Computed values

Q: What does LAK on r²SCAN geometries give for an O atom (bonded to 2 In and 1 Ga; 2.72 Å from the defect) at interstitial H (charge -1; as a hydroxyl; nearest metals Ga at 2.4 Å, Ga at 2.5 Å, Zn at 2.5 Å, Zn at 3.2 Å and In at 3.4 Å) in a-InGaZnO4 (low density, 4.75 g/cc) (remark: such values missed their lab check; a learned potential made the glass; metals trap two of the electrons, and in HSE06 such forms are almost never as stable as charge +1; includes a lasting rearrangement of the glass)?
A: The oxygen-17 quadrupolar coupling C_Q is 4.01 MHz.